Computed values

(100)-oriented monoclinic NaAuO2 surface (C2/m, no. 12), 11.9 Å thick film / LDA (remark: doubtful: it includes the strain energy of another functional's geometry) / surface energy 0.35 J/m2
(11-20)-oriented trigonal PtSeTe surface (P3m1, no. 156), 9.8 Å thick film / PBE (remark: doubtful: it includes the strain energy of another functional's geometry) / surface energy 0.83 J/m2
(101)-oriented tetragonal AgO surface (P42/mmc, no. 131), 11.1 Å thick film / PBE (remark: doubtful: it includes the strain energy of another functional's geometry) / surface energy 0.40 J/m2
Lu (P63/mmc), (10-10) surface, 9.1 Å film / SevenNet-l3i5 (machine-learned potential) / surface energy 0.73 J/m2
(11-20)-oriented NiAs-type CrSb surface (P63/mmc, no. 194), 3.9 Å thick film / PBE (remark: doubtful: it includes the strain energy of another functional's geometry) / surface energy 0.66 J/m2
(0001)-oriented 4H-Au surface (P63/mmc, no. 194), 7.2 Å thick film / PBEsol / surface energy 0.99 J/m2; vs measured: Au (Fm-3m): mean surface energy 1.4 J/m² (solid-vapor)
(110)-oriented Heusler MnNi2Ge surface, 6.1 Å thick film / MACE-MPA-0 (machine-learned potential) / surface energy 1.34 J/m2
(010)-oriented monoclinic InGaS3 surface (Cm, no. 8), 5.8 Å thick film / PET-OMat-S (machine-learned potential) / surface energy 0.36 J/m2
(010)-oriented orthorhombic TiGeSi surface (Fdd2, no. 43), 6.4 Å thick film / WC (remark: doubtful: it includes the strain energy of another functional's geometry) / surface energy 1.89 J/m2
(100)-oriented tetragonal Cu2CdGeSe4 surface, 8.6 Å thick film / r2SCAN (remark: doubtful: it includes the strain energy of another functional's geometry) / surface energy 0.74 J/m2
(001)-oriented orthorhombic Hf2TiN3 surface (Immm, no. 71), 18.7 Å thick film / rev-vdW-DF2 (remark: doubtful: it includes the strain energy of another functional's geometry) / surface energy 3.24 J/m2
(10-10)-oriented trigonal Mg3SSe2 surface (P-3m1, no. 164), 13.1 Å thick film / r2SCAN / surface energy 1.11 J/m2
(10-10)-oriented trigonal SnPb2Si3Ge6 surface (P31m, no. 157), 12.4 Å thick film / PBEsol / surface energy 0.58 J/m2
ZrOSe (P213), (001) surface, 8.7 Å film / PBE (remark: doubtful: it includes the strain energy of another functional's geometry) / surface energy 1.14 J/m2
(11-20)-oriented trigonal FeNiTe2 surface (P-3m1, no. 164), 7.8 Å thick film / PBE (remark: doubtful: it includes the strain energy of another functional's geometry) / surface energy 0.27 J/m2
(100)-oriented orthorhombic CoNi2Si6 surface (Immm, no. 71), 7.6 Å thick film / PBEsol / surface energy 1.63 J/m2